Computed values

formula, space group, case, functional, result
WTc3, "P63/mmc, no. 194", -, r2SCAN, volume per atom 14.7 Å³ per atom
LiCaLaWO6, "Pc, no. 7", -, r2SCAN, magnetic moment 0.00 μ_B/atom
Mg3B2O2, "R-3m, no. 166", -, r2SCAN, E_form -1.72 eV/atom
Cu2TaO4, P-1, -, r2SCAN+U+rVV10, "max. atomic moment 0.68 Bohr magnetons; μ_0M 0.00 T; lowest energy among non-FM spin configurations, referenced to FM -7 meV per magnetic atom"
GeSb4S7, C2/m, -, vdW-DF-cx, calculated band gap 0.42 eV
Al4SnTe4, "I-4, no. 82", -, r2SCAN+rVV10, volume per atom 31.0 Å³ per atom
CaIn2Se4, "R-3m, no. 166", -, "an optimally tuned hybrid (PBE-based, with a spin-orbit correction)", "offset of the lowest direct gap above the band gap, calculated with the optimally tuned hybrid 0.00 eV"
K2MgSnO4, P2/c, (10-1) surface, r2SCAN, r2SCAN molecular adsorption energy of H2 -0.09 eV
Ni7Si, "P4/mmm, no. 123", -, r2SCAN, rms Fermi velocity 2.38 10⁵ m/s; unscreened plasma frequency along a 3.77 eV; intraband plasma frequency for b-axis polarisation 3.77 eV; plasma energy along the c direction 2.64 eV
Cr22VReO72, Cm, -, r2SCAN+rVV10, magnetic moment 0.00 μ_B/atom
NaCa3Zr4N8, "R-3m, no. 166", -, r2SCAN, modulus of rigidity (G) 112 GPa; tensile modulus 273 GPa
GeSiHCl, "P3m1, no. 156", -, r2SCAN, modulus of rigidity (G) 13 GPa; tensile modulus 31 GPa